First-principles data

crystal & system & theory & remark & nuclear quadrupole coupling constant (NQCC) of gallium-69 [MHz] & Voronoi atomic spin population ρ [electrons] \\
\hline
hexagonal gallium nitride & indium–magnesium complex ($\mathrm{In_{Ga}}$–$\mathrm{Mg_{Ga}}$), charge 0, spin 1/2, about C1 symmetry, nucleus: Ga with 4 N at 1.92 to 1.95 Å, 5.05 Å from the atom with the most spin & r2SCAN on HSE06 geometries & may not be the lowest state of this charge; the cell is far too small for this state; sensitive to the k-mesh & -8.85 & -0.001 \\